First-principles data

ordered Hf0.5Ti0.5O2 in I-4m2, no. 119 was studied in DFT-PBE, where its theoretical largest gap near EF equals 2.224 eV and its theoretical HOMO-LUMO gap equals 2.224 eV. Measurements on Hf0.5Ti0.5O2 (orthorhombic, Pbcn) find an optical gap of 3.42 eV (film, annealed, indirect allowed transition, XPS Hf:Ti 0.38:0.62, optical absorption).